| formula | case | method | remark | ΔE_B(Ga 1s, initial state) with respect to the pristine-film Ga average [eV] | initial-state Ga 1s core-level shift (CLS) from the same atom's binding energy in the pristine structure [eV] |
|---|---|---|---|---|---|
| non-crystalline InGaZnO4 | Ga atom (with a share of the trapped electrons; neighbours O at 1.88, 1.89 and 1.90 Å; nearest metal Ga at 2.60 Å; 1.56 Å from the defect) at an O vacancy (charge 0; the missing O was bonded to 2 Ga and 1 Zn; nearest metals Ga at 1.6 Å, Ga at 1.6 Å, Zn at 2.0 Å, Zn at 3.8 Å and In at 3.8 Å) | r2SCAN | not checked against measurements; a learned potential made the glass; with the core hole its sign may differ | 0.52 | 0.42 |